Calculated properties

When B6 Cr2 Sm1 (space group #71) is calculated with r2SCAN, the nearest neighbours (B–B) is 1.75 Å, the nearest neighbours (Cr–B) is 2.13 Å and the nearest neighbours (Sm–B) is 2.83 Å.

When LiCuMn2O6 (space group Cm) is calculated with r2SCAN+U, the nearest neighbours (Cu–O) is 1.84 Å, the nearest neighbours (Mn–O) is 1.84 Å and the nearest neighbours (Li–O) is 1.97 Å.